Calculated properties

TaRu2 (101) [I41/amd], 7.6 Å thick film
functional: r2SCAN meta-GGA
mean nearest-neighbor separation: 2.582 Å
z_max − z_min of the slab's atomic positions: 6.561 Å
minimum interatomic distance: 2.486 Å

GeCr2VSe6 [R3]
functional: MACE-MPA-0 (machine-learned potential)
VRH shear modulus G: 26.87 GPa
Young's modulus E in the Hill approximation: 69.59 GPa
elastic stiffness c11: 95.71 GPa
elastic stiffness c12: 39.54 GPa
elastic stiffness c13: 41.24 GPa
elastic stiffness c33: 76.11 GPa

B8 aluminum phosphide
functional: DFT-LDA
N(E) within ~0.4 eV of EF: 0.201 states/eV per atom

CuAg2O [C2/m]
functional: r2SCAN meta-GGA
atomic volume: 13.7 Å³ per atom

MgPb2S3 (100) [Immm], 7.9 Å thick film
functional: MS1
computed energy band gap: 1.93 eV

Hg7STe6 [I-4m2], mercury-site aluminum (site 4 of 4), substitution level 1/14
functional: DFT (PBEsol)
computed electronic gap between occupied and empty levels: 0.000 eV

AlB5N6 [C2]
functional: HSE06 hybrid DFT
formation energy per atom: -1.14 eV atom⁻¹

In3BiTe4 [Pmmn], indium-site magnesium (site 2 of 2), substitution level 1/12
functional: r2SCAN meta-GGA
substitutional energy: -1.12 eV

AlB7Sb8 [Imm2]
functional: LAK
remark: doubtful: it includes the strain energy of another functional's geometry
E_mix (ref. AlSb and BSb, both P42/mnm): 106.9 meV per atom

ZrTi3V2Si6 [Pm]
functional: SCAN+rVV10
N(E) within ~0.4 eV of EF: 0.600 states/eV per atom

ordered In0.6Al0.4Sb [Cm], neutral indium on the aluminum site (site 1 of 2), vs. pure elements, 30 atoms/cell
functional: r2SCAN+rVV10
remark: doubtful: it includes the strain energy of another functional's geometry
ΔEf: -0.07 eV

ZrO2 (zirconia), film, in (110) orientation,, around 7 angstroms thick, outermost zirconium swapped out for hafnium
functional: WC
computed direct band gap: 3.323 eV

Ba2MgRuO6 [Fm-3m], Os substituting for Ru, 1 in 4
functional: HSE06 hybrid DFT
remark: not the ground state
substitutional energy: -2.65 eV

Cu7P [Fm-3m], neutral phosphorus on the copper site (next to 10 Cu and 2 P), 32-site supercell
functional: HSEsol
N(E) within ~0.4 eV of EF: 0.239 states/eV per atom

Cd4HgSSe4 (100) [Imm2], 8.6 Å thick film
functional: HISS
remark: doubtful: it includes the strain energy of another functional's geometry
surface formation energy: 0.33 J/m2

rhombohedral BiAlO3 [R3c], Er substituting for Bi, 1 in 8
functional: DFT (PBEsol)
computed largest spacing between adjacent energy levels near the Fermi level: 2.277 eV
computed electronic gap between occupied and empty levels: 0.656 eV

Au6Sn2Bi3Sb [Amm2]
functional: r2SCAN meta-GGA
atomic volume: 24.4 Å³ per atom

Tl2AlF5 [Cmcm], thallium-site mercury, substitution level 1/8
functional: RS-DDH
computed electronic gap between occupied and empty levels: 3.411 eV
net spin magnetic moment per cell: 1 μB
maximum local spin moment: 0.438 μB

FePdP [P4/nmm], phosphorus-site sulfur, substitution level 1/8
functional: rev-vdW-DF2
N(E) within ~0.4 eV of EF: 0.956 states/eV per atom

BaHfS3 (barium hafnium sulfide) [Cmcm]
functional: PET-OMAD-S (machine-learned potential)
formation energy per atom: -1.81 eV atom⁻¹

Pb3Sn3S2Se4 [P-3m1], (10-10) surface, 7.3 Å film
functional: DFT (PBEsol)
VBM depth below vacuum: 4.93 eV

YSc2N3 (100) [P21/m], 16.9 Å thick film
functional: mTASK
computed energy band gap: 1.38 eV

Mg3Sc4Hf (110) [P4/mmm], 4.5 Å thick film
functional: r2SCAN+SOC
remark: doubtful: it includes the strain energy of another functional's geometry
surface formation energy: 1.15 J/m2

NaLaHf2O6 [Imm2], Sb substituting for Hf, 1 in 8
functional: PET-OMat-S (machine-learned potential)
substitutional energy: 7.17 eV